{"formula": "alpha-Nb2C", "sg": "Pnma", "case": "Si replacing C, 1 in 8", "xc": "r2SCAN+D3(BJ)-ATM", "substitution energy [eV]": 3.13}
{"formula": "BaScAgS2Se", "sg": "Cmcm", "case": "(110) surface, 3.8 Å film", "xc": "DFT-HSE06", "calculated smallest direct gap [eV]": 1.979}